| compound | symmetry | system | theory | result |
|---|---|---|---|---|
| GeSiC2 | P-6m2, hexagonal | under 4.5 GPa | r²SCAN+D3(BJ) | ΔV/V -10.63 % |
| aluminum diboride (AlB2) | P6/mmm, hexagonal | - | optB86b-vdW | DOS within ~0.4 eV of EF 0.125 states/eV per atom; Drude ħω_p (rms average over x, y and z) 9.047 eV; unscreened plasma energy in the basal plane 8.397 eV; c-axis Drude plasma frequency 10.22 eV; direction-averaged ρλ 9.003 10⁻¹⁶ Ω m²; basal-plane ρλ 10.75 10⁻¹⁶ Ω m² |
| Ca2Ru4Ge2AsP | Amm2 | - | r2SCAN | mean separation ⟨d⟩ between phosphorus and its 5 closest neighbors 2.376 angstrom |
| Mo2RhCo | Pmmm, orthorhombic | uniaxial strain ∥ [001]: +1.2% | BLYP | DOS within ~0.2 eV of EF 0.664 states/eV per atom; ⟨vF⟩ 4.563 10⁵ m/s |